DFT results

A neutral native N interstitial in ordered Hf<sub>1.75</sub>Ti<sub>0.25</sub>CN in Pmm2 (cell size N<sub>atoms</sub> = 32) was studied in DFT (PBE), where its max. displacement of host atoms equals 0.359 Å. The (010) surface of CdSbS2Br in C2/m (7.8 Å film) was studied in WC (remark: doubtful: it includes the strain energy of another functional's geometry), where its surface energy equals 0.35 J m⁻². NiCuAl<sub>2</sub> in P4/mmm was studied in DFT-LDA, where its minimum optical phonon frequency ω<sub>min</sub> at the Γ point (imaginary modes negative) equals 156.0 cm⁻¹. Within vdW-DF-C09, Co substituting for Cr in CrAlO2Cl2 in Pmm2 (1 in 4) (remark: doubtful: it includes the strain energy of another functional's geometry) is found to have a ΔE<sub>sub</sub> of 2.46 eV. Substitutional Sb on the Ge site in ordered Si<sub>0.5</sub>Ge<sub>0.25</sub>Sn<sub>0.25</sub> in R3m (doped with 14.3% antimony and biaxially strained by -2.4% in the (0001) plane) was studied in DFT (PBEsol), where its DOS within ~0.4 eV of E<sub>F</sub> equals 0.213 states/eV per atom. Br substituting for S (site 1 of 3) in Sn4Se5S3 in Cm (1 in 6) was studied in DFT (r2SCAN), where its length of lattice vector a equals 13.26 Å, its b-axis length equals 7.599 Å, its c-axis length equals 7.692 Å, its mean distance between the dopant and its 3 nearest neighbours equals 2.905 Å and its change in average atomic volume equals 1.323 %. Within PBE0, Mn<sub>2</sub>VPO<sub>7</sub> in Cm is found to have a calculated electronic band gap of 2.05 eV. Within DFT (PBEsol), a neutral Al monovacancy (next to 4 As) in ordered Ga<sub>0.25</sub>Al<sub>0.75</sub>P<sub>0.25</sub>As<sub>0.75</sub> in Pm (cell size N<sub>atoms</sub> = 32) is found to have an average outward movement of the atoms coordinating the defect site of -0.289 Å and a max. displacement of host atoms of 0.309 Å. In the lab, AlN (P63mc) shows an electron affinity of 1.9 eV. Within DFT (PBE), a layered hexagonal AlN(11-20) slab (film thickness 6.6 Å) is found to have an EA of 2.84 eV. Within SCAN, GaAl<sub>2</sub>PAs<sub>2</sub> in Imm2 is found to have a calculated lowest direct bandgap of 1.961 eV. Within DFT-LDA, substitutional P on the Te site (site 2 of 3) in ordered SbTe<sub>0.5</sub>Se<sub>0.5</sub> in P3m1 (1 of 9 replaced) (remark: doubtful: it includes the strain energy of another functional's geometry) is found to have a ΔE<sub>sub</sub> of 0.76 eV. InScAl<sub>2</sub>O<sub>6</sub> in Cm was studied in DFT (r2SCAN), where its harmonic mean of the directional hole effective masses equals 2.213 m_e. HfVS4 in Pc was studied in DFT (PBEsol), where its length of lattice vector a equals 5.840 Å, its b-axis length equals 6.095 Å, its c-axis length equals 5.855 Å, its density ρ equals 5.700 g/cc, its mean nearest-neighbour distance equals 2.389 Å and its angle between the a and c axes of the conventional cell equals 90.65 deg. Ti<sub>5</sub>C<sub>2</sub>N<sub>3</sub> in R-3m was studied in r2SCAN+rVV10, where its DOS within ~0.4 eV of E<sub>F</sub> equals 0.320 states/eV per atom. Within DFT (PBE), ordered YAl<sub>0.5</sub>Ga<sub>0.5</sub>O<sub>3</sub> in R-3 is found to have a cell volume per atom of 10.9 Å^3/atom. Measurements on Nb2O5 (phase not stated) find a formation enthalpy of -462.96 kcal/mol (298 K). B-Nb2O5 in C2/c was studied in DFT (r2SCAN) (remark: doubtful: it includes the strain energy of another functional's geometry), where its E<sub>f</sub> equals -2.89 eV atom⁻¹. Within MACE-MPA-0 (machine-learned potential), a neutral Cu monovacancy in NbRuCuAl in Pmmm (relative to the pure elements, supercell of 32 atoms) (remark: doubtful: it relaxed to a cell whose proportions differ from the given one's by over 8%) is found to have a defect formation enthalpy ΔH<sub>f</sub> of 0.99 eV. Substitutional Bi on the Se site (site 2 of 2) in ordered CdSe<sub>0.8</sub>Te<sub>0.2</sub> in I-4m2 (doped with 25% bismuth) was studied in PBE+D3(BJ), where its calculated energy of the lowest unoccupied state relative to the highest occupied state equals 0.000 eV. Within DFT (PBEsol), a Cd<sub>2</sub>HgF<sub>6</sub>(100) slab in Immm (film thickness 3.8 Å) is found to have a calculated electronic band gap of 2.43 eV. Experimentally, ZrN (Fm-3m) has a work function of 3.9 eV. The (001) surface of rock-salt ZrN in Fm-3m (11.4 Å film) was studied in DFT (PBEsol), where its electron work function equals 2.37 eV. a Ba<sub>2</sub>TiMnSb<sub>4</sub>(100) slab in I-4m2 (film thickness 11.1 Å) was studied in DFT (PBE) (remark: doubtful), where its DOS within ~0.2 eV of E<sub>F</sub> equals 0.650 states/eV per atom, its spin polarization near E<sub>F</sub> equals -40.67 % and its largest on-site spin moment equals 3.596 Bohr magnetons. Within DFT (PBE), the (001) surface of rock-salt HfN in Fm-3m (9.1 Å film) is found to have a surface energy of 1.52 J m⁻². Substitutional Hg on the Na site in NaHTeO<sub>4</sub> in P2<sub>1</sub>/c (1 of 4 replaced) was studied in SevenNet-l3i5 (machine-learned potential), where its ΔE<sub>sub</sub> equals 2.89 eV. Within PBE+D3(BJ), the (10-11) surface of CaCd2Sb2 in P-3m1 (14.2 Å film) (remark: doubtful: it includes the strain energy of another functional's geometry) is found to have a surface energy of 0.78 J m⁻². A 2D form of BiSb<sub>3</sub>Te<sub>6</sub> was studied in HSE06@PBE, where its VBM depth below vacuum equals 5.14 eV. Sn<sub>4</sub>Cu<sub>3</sub>Au in P-3m1 was studied in PET-MAD-S 1.6 (machine-learned potential), where its B<sub>0</sub> equals 83 GPa. Within rSCAN, a neutral native Co interstitial in CaCoAuAl<sub>9</sub> in P-6m2 (relative to the pure elements, supercell of 24 atoms) (remark: doubtful: it includes the strain energy of another functional's geometry) is found to have a defect formation enthalpy ΔH<sub>f</sub> of 0.04 eV. The (11-20) surface of CdHgAsI in R3m (6.7 Å film) was studied in MACE-MPA-0 (machine-learned potential), where its surface energy equals 0.06 J m⁻². a Ti<sub>2</sub>CrN<sub>3</sub>(010) slab in Immm (film thickness 8.3 Å) was studied in DFT (PBEsol), where its surface energy equals 1.32 J m⁻². Within WC, Ta substituting for Nb (site 2 of 3) in WNb3 in Pmmm (under -0.8% of biaxial strain in the (100) plane ({110} on the underlying cubic axes), 1 in 24) (remark: doubtful: it includes the strain energy of another functional's geometry) is found to have a ΔE<sub>sub</sub> of 0.02 eV. Within SevenNet-0 (machine-learned potential), a neutral native O interstitial in YScSi<sub>2</sub>O<sub>7</sub> in C2 (relative to the pure elements, supercell of 33 atoms) is found to have a defect formation enthalpy ΔH<sub>f</sub> of 1.82 eV. Within HSE06@PBE, the (010) surface of GeSnO4 in Cmmm (13.1 Å film) is found to have a calculated lowest direct bandgap of 2.583 eV.